First-principles data

formula  space group  case  theory  remark  result  expt.
Al5InN6  P-3m1, no. 164  -  r²SCANh  -  calculated smallest direct gap 4.911 eV  -
perovskite-type ScRh3B  -  -  DFT (PBE)  -  longitudinal speed of sound in a polycrystal 6.168 km/s; transverse speed of sound in a polycrystal 3.375 km/s; elastic Debye temperature 465.1 K  -
MgHg2PbS4  P3m1, no. 156  -  PBE+D3  -  hole mass (harmonic mean over directions) 0.321 m_e  -
HfTiN  Pmn2_1, no. 31  (010) biaxial strain, ε_∥ = +2.4%, ε_⊥ = 0  DFT (PBEsol)  -  mean distance to the nearest neighbour 2.155 Å; shortest distance from Hf to its first shell of neighbours 2.221 Å; longest distance from Hf to its first shell of neighbours 2.236 Å  -
GaAl2  P-3m1, no. 164  -2.4% biaxial strain parallel to (0001)  DFT-LDA  -  density of states within about 0.2 eV of the Fermi level 0.403 states/eV per atom; energy relative to the unstrained cell 8.828 meV/atom  -
SnWO5  Pm, no. 6  uniaxial strain ε = -2.4% along [100]  DFT (PBEsol)  -  energy relative to the unstrained cell 4.843 meV/atom; uniaxial stress, positive in tension -4.352 GPa  -
ZrSn4S10  P-3m1, no. 164  +1.6% biaxial strain parallel to (0001)  PBE+D3(BJ)  -  volume 22.8 Å³ per atom  -
PtNi3Si8  R-3m, no. 166  -  DFT (PBE)  -  formation energy -0.35 eV per atom  -
CsRbPb2Br6  P4/mmm, no. 123  -  DFT (PBEsol)  -  formation energy -1.38 eV per atom  -
SnGeO4  Cmmm  -0.75% uniaxial strain along [010]  DFT (PBE)  doubtful  mean electronic relative permittivity 4.839  -
TiGeO4  P-42_1m, no. 113  -0.75% biaxial strain parallel to (001)  RPBE  -  calculated smallest direct gap 1.593 eV  -
SnWTe4  P-6m2, no. 187  -  DFT-LDA  -  calculated band gap 0.00 eV  -
4H-tin diselenide  P6_3mc, no. 186  -  PBE+D3(BJ)  -  shear modulus (Hill average) 20.37 GPa; Young's modulus (Hill average) 50.86 GPa; elastic constant C11 102.0 GPa; elastic constant C12 29.16 GPa; elastic constant C13 16.47 GPa  -
Hf3ZrO8  P-4m2  +2% biaxial strain in the (100) plane  DFT (PBEsol)  -  energy relative to the unstrained cell 7.308 meV/atom; mean in-plane stress, positive in tension 5.344 GPa  -
TiMoCoAl5  P4/mmm, no. 123  -  SevenNet-l3i5 (machine-learned potential)  -  formation energy -0.31 eV per atom  -
WMo2N3  P-6m2, no. 187  -  DFT (r2SCAN)  -  volume 10.0 Å³ per atom  -
GeSb2O6  P-31m  -  DFT (PBEsol)  -  static dielectric constant 54.4  -
GeBi2Te4  -  sheet  DFT (PBEsol)  doubtful  electron affinity 4.82 eV  -
CuGe2TiO5  P3m1, no. 156  -  SevenNet-0 (machine-learned potential)  doubtful: it includes the strain energy of another functional's geometry  formation energy -1.44 eV per atom  -
PtNi6CuAl8  Pmmm, no. 47  -  DFT (PBEsol)  doubtful: it includes the strain energy of another functional's geometry  formation energy -0.65 eV per atom  -
TiVC2  R-3m, no. 166  lattice fixed to that of TiTaC2  DFT (PBEsol)  -  density of states within about 0.2 eV of the Fermi level 0.480 states/eV per atom; mean Fermi velocity 3.688 10⁵ m/s; Drude plasma energy (mean over directions) 4.307 eV; Drude plasma energy (in the basal plane) 4.224 eV; Drude plasma energy (along c) 4.468 eV; resistivity times mean free path, ρλ (mean over directions) 11.25 10⁻¹⁶ Ω m²  -
cubic perovskite YAlO3  Pm-3m  -  DFT (PBE)  -  density 5.317 g/cm³; mean distance to the nearest neighbour 2.010 Å; lattice constant a 3.713 Å; shortest distance from Al to another atom 1.856 Å  YAlO3 (orthorhombic, Pnma): density 5.35 g/cm³ (single crystal, undoped)
FePt2Ni  P4/mmm, no. 123  -  revPBE  -  magnetic moment 1.20 μB per atom  -
TaPtTe4  P2/m  -  PET-OMAD-S (machine-learned potential)  doubtful: it includes the strain energy of another functional's geometry  formation energy -0.22 eV per atom  -